Calculated properties

| compound | system | method | remark | result |
|---|---|---|---|---|
| bare Cu(111) | reaction [C5H7O2]* + HfCp(NMe2)3 → NMe2* + [C5H7O2]Hf(C5H5)(NMe2)2* (HfCp(NMe2)3 = (cyclopentadienyl)tris(dimethylamido)hafnium) at a full inhibitor layer of acetylacetone (enol) (bound by Hacac → C5H7O2* + ½ H2; 2.7 per nm²), 1.48 nm² cell, gas at 10 Pa | transition-state theory on optB88-vdW//r2SCAN+rVV10 | not checked against measurements; an unconfirmed saddle; with estimated vibrations | log10 of the forward rate constant from the adsorbed state (s⁻¹) at 250 °C -2.1 |
| gas-phase reaction Nb((CH3)3CN)(N(CH3)2)3 → Nb((CH3)3CN)(N(CH3)2)2 + N(CH3)2 | - | RPBE//PBE0-D3(BJ) | not checked against measurements | reaction enthalpy ΔrH at T = 298 K 283.5 kJ mol⁻¹ |
| gaseous POF | name: fluorooxophosphorus | ωB97M-V without VV10//ωB97X-D3(BJ) | not checked against measurements | mean static electronic polarisability 3.88 Å³ |
| wurtzite-structure AlN with 16.7% of its cation sites occupied by B | (0001) film, εxx = εyy = +3%, single SQS cell (Al₄₀B₈N₄₈), lowest unconstrained switching pathway found, 48 f.u. switched | LDA | not checked against measurements | ferroelectric switching barrier 68.9 meV per formula unit |
| single Mg adatom on free-standing graphene containing a reconstructed V2(555-777) divacancy | - | rev-vdW-DF2 on r2SCAN+rVV10 geometries | the same calculation in r2SCAN+rVV10 missed its lab check | binding energy at the most stable site, relative to the free atom (positive = bound) 0.67 eV; saddle-point energy for permeation relative to the free atom 5.33 eV; relative energy of the deepest site (zero: adatom on pristine sheet) -0.51 eV; ETS for penetration vs. adatom on the pristine sheet 5.48 eV |
| isolated Co⁰–Lu⁰ atom pair | energetically most favorable electronic state identified | scalar-relativistic r2SCAN | - | E_HOMO at R = 0.7 Å -2.85 eV; E_HOMO at R = 0.8 Å -3.13 eV; E_HOMO at R = 0.9 Å -3.24 eV; E_HOMO at R = 1 Å -3.30 eV; E_HOMO at R = 1.1 Å -3.37 eV; E_HOMO at R = 1.2 Å -3.45 eV |
| gas-phase dissociation AlMe(OEt) → Al(OEt) + CH3 | - | r2SCAN-D4//ωB97X-D3(BJ) | not checked against measurements | bond dissociation energy (BDE) at 0 K 1.48 eV |
| gaseous W(N(CH3)2)Cl4 | - | ωB97M-V//ωB97X-D3(BJ) | - | spin multiplicity of the ground state 2 |
| the reaction Al(hfac)(CH3)* → Al(CH3)* + hfac* on Ru(0001) | hfac: hexafluoroacetylacetonate | rev-vdW-DF2 | this method puts whole depositions too far uphill | reaction energy for separately adsorbed reactants and products 1.01 eV |
| 4 ML MoSe₂ with layer sequence (AbA)(BcB)(CaC)(AbA) | notation starts at the bottom, capitals mark anions, charge added by symmetric dual gating, carriers thermalized at 300 K, structure kept fixed, step is the potential change from the lower vacuum to the upper, each extrapolated to the plane centered between the outermost atoms | r2SCAN+rVV10 | this method missed its lab check | Δφ (3×10¹³ holes/cm²) -45.2 mV; Δφ (1×10¹³ holes/cm²) -95.5 mV; Δφ (0.3×10¹³ holes/cm²) -129.9 mV; electrostatic potential step without doping -148.2 mV; electrostatic potential difference across the stack at an electron concentration of 0.3×10¹³ cm⁻² -124.2 mV; electrostatic potential difference across the stack at an electron concentration of 1×10¹³ cm⁻² -79.0 mV |
| Pt_3/α-Al₂O₃(0001) (clean surface) | prior to any reaction with the substrate | GGA-PBEsol | the same calculation in r2SCAN+rVV10 missed its lab check; the flat form isn't level | energy of the heaped or upright form less the flat-lying form 0.29 eV |
| gas-phase dissociative ionization e⁻ + BH(NMe3) → B(NMe3) + H⁺ + 2 e⁻ | - | CCSD(T)//ωB97X-D3(BJ) | not checked against measurements; a ground state's spin is unsure | thermodynamic threshold (T = 0 K) 17.24 eV |